* transition structure for formation of TaH(CH3)3Cl and GeH3Cl via gas-phase ligand exchange of Ta(CH3)3Cl2 with GeH4, singlet path: ωB97X-D3(BJ) Ta-Cl distance (breaking bond) 2.59 Å, Ta-Cl Mayer bond order (breaking bond) 0.55, Ge-H distance (breaking bond) 1.75 Å, Ge-H Mayer bond order (breaking bond) 0.41, Ta-H distance (forming bond) 1.84 Å, Ta-H Mayer bond order (forming bond) 0.48
* MgO (magnesium oxide), Co on the Mg site, charge +2, spin 1/2, about D3d symmetry, nucleus: O with 6 Mg at 2.09 to 2.12 Å, 3.62 Å from the atom with the most spin, mean of 2 alike: HSE06 hybrid DFT principal ¹⁷O hyperfine value (smallest in size) -0.76 MHz, principal ¹⁷O hyperfine value (middle in size) -0.76 MHz, principal ¹⁷O hyperfine value (largest in size) -2.79 MHz, core-polarization part of the isotropic ¹⁷O hyperfine coupling 0.36 MHz
* gaseous W(CO)5(py), name: pentacarbonyl(pyridine)tungsten: binary-encounter-Bethe (BEB) theory on Hartree-Fock orbitals with an ωB97M-V threshold (remark: not checked against measurements; its ionization threshold is unsure) total electron-impact ionization cross section at 50 eV 27.1 Å², total electron-impact ionization cross section at 70 eV 29.5 Å², total electron-impact ionization cross section at 100 eV 29.6 Å², total electron-impact ionization cross section at 200 eV 24.5 Å², total electron-impact ionization cross section at 500 eV 14.9 Å², total electron-impact ionization cross section at 1000 eV 9.20 Å²
* Si(111) surface capped with one H per outermost atom and then modified by adding HF at an areal density of 1.7 nm⁻², recoil ejection of F from the surface, kick along the outward normal to the F atom, which has 1 F-Si bond to the surface and lies 0.10 Å below the highest atom, 1.15 nm² cell at 0 K, one trajectory after a recoil of 4.324 eV, the departing fragment being the kicked atoms with any ligands that hung on them, less any that have broken away: r2SCAN molecular dynamics (remark: may be off, as the trajectory didn't conserve energy well) rise of the departing fragment (at 8.28 fs) 0.53 Å, rise of the departing fragment (at 17.27 fs) 1.01 Å, rise of the departing fragment (at 35.27 fs) 1.51 Å, rise of the departing fragment (at 56.27 fs) 2.02 Å, rise of the departing fragment (at 101.27 fs) 2.52 Å, rise of the departing fragment (at 218.27 fs) 3.01 Å
* HfZrO4 [Pc], W on Hf's site, polar orthorhombic phase, Hf and Zr in alternate (001) planes, charge 0, spin 1, about C1 symmetry, nucleus: O with 1 W at 2.09 Å, 2 Zr at 2.16 to 2.27 Å and 1 Hf at 2.23 Å, 2.09 Å from the atom with the most spin: HSE06 hybrid DFT isotropic ¹⁷O hyperfine coupling a 1.14 MHz, axial ¹⁷O hyperfine coupling b (A∥ = a + 2b) 2.01 MHz, quadrupole coupling eQVzz/h of ¹⁷O 1.56 MHz, field-gradient asymmetry η 0.88, net spin on the atom (in its Voronoi cell) 0.062 electrons, net p spin on the atom (in its PAW sphere) 0.014 electrons
* SiO2/Si3N4 stack, Si atom (bonded to 3 O at 1.63 to 1.65 Å and 1 Si at 2.43 Å; 1.4 Å from the defect's centre; 4.5 Å into the amorphous SiO2 from the interface) at an O vacancy (charge 0; 5.2 Å into the amorphous SiO2 from the interface) in a stack: HSE06 hybrid DFT (remark: one small model of the interface) intrinsic-atomic-orbital (IAO) charge of Si (ground state) 1.40 e
* the reaction SiHOC(CF3)(CHC(CF3)(O))* → SiOC(CF3)(CHC(CF3)(O))* + H* on Cu(111): r2SCAN+rVV10//rev-vdW-DF2 (remark: the same calculation in rev-vdW-DF2 missed its lab check; a lower path, on which other bonds change too, may exist) activation barrier from the adsorbed reactant 0.70 eV
* SiMe3(NMe2) adsorbed on α-quartz SiO2(0001) with 9.7 F per nm², coverage 0.70 per nm², intact: r2SCAN+rVV10 (remark: not checked against measurements) adsorption energy (negative if bound) -0.51 eV
* CoAl [Pm-3m], in shear on (123) along [-1-11], other stresses relaxed: GGA-PBEsol true shear stress (at 42% shear strain) 12.3 GPa
* m-hafnia, Al-Al pair (Al(Hf)–Al(Hf)), charge -1, spin 1/2, about C1 symmetry, nucleus: Hf with 7 O at 2.03 to 2.32 Å, 4.81 Å from the atom with the most spin: r2SCAN on HSE06 geometries (remark: this charge is never the stable one; the isotropic part lacks core polarization) isotropic ¹⁷⁷Hf hyperfine coupling a 1.78 MHz, axial ¹⁷⁷Hf hyperfine coupling b (A∥ = a + 2b) 0.28 MHz
* Mo (molybdenum) [Im-3m], randomly distributed substitutional Nb on Mo sites, 25.0 per 100 lattice sites, atoms at rest, averaged over directions: PBEsol + Kubo-Greenwood residual resistivity 4.7 μΩ cm, residual resistivity per defect concentration 0.19 μΩ cm per % of sites
* Ti on the Al site at the coincidence interface between NiAl(110) and Si-terminated 3C-SiC(111), one solute atom per 1.16 nm², matched at 10:14 surface cells, rotated by 10.9°, SiC strained by 1.4% and -0.6%: r2SCAN meta-GGA (remark: not checked against measurements; an idealized interface, with no sites tried inside the SiC) segregation energy from a substitutional site in bulk NiAl (negative if bound) (most stable site) -0.49 eV
* cubic yttria, Al-Al pair (Al(Y)–Al(Y)), charge -1, spin 1/2, on the Y site with 6 O at a mean 2.28 Å and the Y site with 6 O at a mean 2.28 Å, about C1 symmetry, nucleus: Y with 6 O at 2.27 to 2.35 Å, 3.8 Å from the atom with the most spin: PBEsol on HSE06 geometries (remark: hardly checked against measurements for such a metal; the orbital term is left out, and may be large; the isotropic part lacks core polarization) isotropic ⁸⁹Y hyperfine coupling a -27.1 MHz, axial ⁸⁹Y hyperfine coupling b (A∥ = a + 2b) -1.02 MHz
* (0001) surface of β-Si3N4 terminated by NH2 (6.0 nm⁻²) and NH (6.0 nm⁻²), etch step (*N)2Si(OH)2 + H2O(g) + H2O(g) → (*N)Si(OH)3 + *NH + H2O(g) (H2O breaking the Si-N back bond, with a second H2O as the proton's relay; once the site has reacted with 1 H2O; the site also has a dative bond to *NH2), 1.50 nm² cell: rev-vdW-DF2//r2SCAN+rVV10 (remark: not checked against measurements; includes the relief of any strain from the step before; other bonds change too) reaction energy (from the separated reactants to the separated products) -0.98 eV, reaction energy (from the separated reactants to the adsorbed products, before desorption) -1.71 eV
* a-Na2Si2O5, one He atom, at one cell's lowest site, centred 2.67 Å from the nearest atom of the undisturbed glass, closest contact He to Na 2.67 Å, at rest: r2SCAN+rVV10 (remark: a learned potential made the glass) Bader charge of He -0.02 e, largest displacement of an atom of the glass 0.05 Å, strain energy of the glass 0.00 eV
* bare AlN (10-10) substrate, surface Al atom (bonded to H and 3 N; 0.1 Å above the adsorbate-free surface's top heavy atom) beside reacted SiH3(NiPr2) (split into C6H16NSi (on Al and N) and H (on Al)), coverage 1.08 per nm²: r2SCAN ΔSCF on r2SCAN+rVV10 geometries (remark: its lab check passed, but had no case like this; other products may be lower) core-level Al 2p3/2 binding-energy shift (relative to the substrate's own line) 0.56 eV, initial-state part of the Al 2p3/2 shift (relative to the substrate's own line) 0.42 eV, final-state (screening) part of the Al 2p3/2 shift (relative to the substrate's own line) 0.14 eV
* Mo3Si [Pm-3n], interstitial P, most stable site, P next to 1 Si and 3 Mo, host Si displaced off the lattice sites: r2SCAN meta-GGA vibrational energy ħω of P in the fixed host (lowest of three modes) 42 meV, vibrational energy ħω of P in the fixed host (middle of three modes) 42 meV, vibrational energy ħω of P in the fixed host (highest of three modes) 72 meV
* second transition state in the aqueous cleavage of the Si-O bond of SiF3-OSn(OH)3 (a cluster model of a silicate of Sn) by F⁻, 3 further explicit waters, etchant at 1 mol/L, associative path; at this point: 2 H transfers: B3LYP-D4/C-PCM Si-O distance (bond to the leaving group) 1.643 Å, magnitude of the imaginary frequency 477 cm-1
* RhSi (rhodium silicide) [Pnma], interstitial Nb (Nb(i)) diffusion, axes b < a < c: r2SCAN meta-GGA Bader charge of Nb (in the lowest state) 1.22 e, magnetic moment of Nb (in the lowest state) 0 μB, relaxation volume (in the lowest state) 26.3 Å³, shortest Nb-Rh distance (in the lowest state) 2.45 Å, shortest Nb-Si distance (in the lowest state) 2.53 Å
* aqueous conversion of [Mn(C2H5NO2)(OH)(H2O)4]²⁺ (octahedral, quintet, ligand bound by 1 carboxyl O, protonated at amine N) to [Mn(C2H5NO2)(OH)(H2O)3]²⁺ (octahedral, quintet, ligand bound by 2 carboxyl O, protonated at amine N), balanced by liquid water; ligand, in any protonation state: glycinate: r2SCAN-D4/SMD//B3LYP-D4 with no outer waters (remark: not checked against measurements) standard Gibbs energy change at 25 °C 21.8 kJ/mol
* non-crystalline In-Zn oxide of metal composition In:Zn = 1:3, O atom (bonded to 4 Zn at 1.93 to 2.00 Å), defect-free, quenched sample 7: r2SCAN meta-GGA (remark: such values missed their lab check; a learned potential made the glass) quadrupole coupling C_Q of ¹⁷O -1.59 MHz, field-gradient asymmetry η 0.39
* Sc-doped orthorhombic Pbcn Hf0.75Zr0.25O2 with 6.25% of cation sites doped and charge-compensating O vacancies on 1.56% of O sites, stress-free, one quasi-random Hf23Zr7Sc2O63 cell: GGA-PBEsol (remark: not checked against measurements) energy relative to the polar Pca21 phase 85.7 meV per formula unit
* bare Cu2O(111), surface Cu atom (bonded to O; 1.2 Å below the adsorbate-free surface's top heavy atom) beside reacted AlMe2(OiPr) (split into C4H10AlO (on Cu and O) and CH3 (on O)), coverage 0.81 per nm²: HSE06 ΔSCF on r2SCAN+rVV10 geometries (remark: its lab check passed, but had no case like this; another termination may be more stable; the surface is metastable, as it has a lower form; includes a rearrangement of the slab; other products may be lower; less sure for a transition metal in a compound) core-level Cu 2p3/2 binding-energy shift (relative to the substrate's own line) 0.14 eV
* gas-phase ion-pair formation e⁻ + AsH2(hmds) → AsH(hmds)⁺ + H⁻ + e⁻, hmds: bis(trimethylsilyl)amido: PBE0-D3(BJ)//ωB97X-D3(BJ) (remark: not checked against measurements) thermochemical threshold energy at 0 K 8.82 eV
* fluorinated wurtzite ZnO(10-10) (F coverage 11.9 nm⁻²), surface Zn atom (bonded to 2 F and O, and to N of the adsorbate; 0.2 Å below the adsorbate-free surface's top heavy atom) beside intact adsorbed aniline, coverage 0.75 per nm²: r2SCAN ΔSCF on r2SCAN+rVV10 geometries (remark: its lab check passed, but had no case like this; the surface is metastable, as it has a lower form; a bond of the surface opens) core-level Zn 2p3/2 binding-energy shift (relative to the substrate's own line) 0.74 eV, initial-state part of the Zn 2p3/2 shift (relative to the substrate's own line) 0.04 eV, final-state (screening) part of the Zn 2p3/2 shift (relative to the substrate's own line) 0.70 eV
* adsorbed Al(C2H5)3 splitting into adsorbed Al(C2H5)2 and adsorbed C2H5 on the Al-terminated (110) facet of Al3Ta, precovered with 2.9 N(CH3)2 nm⁻², 1.4 nm² cell: RPBE//rev-vdW-DF2 (remark: it may split as it lands; the layer rearranges into a higher form than its reference, and a lower one may exist; the reactant is unbound in this method, so this means little) activation barrier from the adsorbed reactant 1.33 eV
* short-circuited Mo(110)/wurtzite Al0.67Sc0.33N(0001)/Mo(110) capacitor, 8 cation planes thick, ordered alloy with zigzag chains of the rarer cation, bcc Mo strained to fit the film, abrupt single-domain model, with 1/3 N removed and 1/3 O added for each outermost cation at its top interface: LDA on r2SCAN+rVV10 geometries (remark: not checked against measurements) difference between the polarities in the two interfaces' mean electron barrier (polarized up minus down) -0.28 eV, energy difference between the polarities (polarized up minus down) -0.31 J/m²
* VN (vanadium nitride) [P-6m2], Hf on the vanadium site: optB86b-vdW on r2SCAN geometries (remark: not checked against measurements) solution energy (against bulk Hf and bulk V) 0.94 eV
* bare cubic TaN(100), distorted, N atom (bonded to 2 C and Si, and to Ta of the surface; one of 2 alike) of intact adsorbed SiH2(NEt2)2, coverage 0.65 per nm²: r2SCAN ΔSCF on r2SCAN+rVV10 geometries (remark: its lab check passed, but had no case like this; the thin slab distorts; the surface is metastable, as it has a lower form; the slab is probably too thin, so it may be 0.4 eV off) initial-state part of the N 1s shift (relative to the substrate's own line) 0.30 eV
* HfSiO4 (hafnium silicate) [I41/amd], Se on the O site: r2SCAN with HSE06 band edges (remark: such peaks were too low in GaN) emission peak if radiative (electron capture at charge +1) 4.18 eV
* a-InGaZnO (In:Ga:Zn = 2:3:1), O atom (bonded to 1 In and 2 Ga; 2.64 Å from the defect) at an O vacancy (charge 0; the missing O was bonded to 2 Ga and 1 Zn; nearest metals Ga at 0.9 Å, Ga at 2.0 Å, Zn at 2.2 Å, Zn at 2.9 Å and Ga at 3.2 Å): HSE06 on r2SCAN geometries (remark: such values missed their lab check; a learned potential made the glass; includes a lasting rearrangement of the glass) quadrupole coupling C_Q of ¹⁷O -5.03 MHz
* interstitial H in amorphous In2O3 (in cells of 150 atoms), mean over samples: r2SCAN + transition-state theory (remark: a learned potential made the glass; the activation energy is too high, to judge by measurements on In-Ga-Zn oxides) log10 of the defect's diffusivity in cm²/s (at 100 °C, Fermi level at the conduction band minimum, with trapping at charge -1) -18.5, log10 of the defect's diffusivity in cm²/s (at 200 °C, Fermi level at the conduction band minimum, with trapping at charge -1) -14.9, log10 of the defect's diffusivity in cm²/s (at 300 °C, Fermi level at the conduction band minimum, with trapping at charge -1) -12.6, log10 of the defect's diffusivity in cm²/s (at 400 °C, Fermi level at the conduction band minimum, with trapping at charge -1) -11.0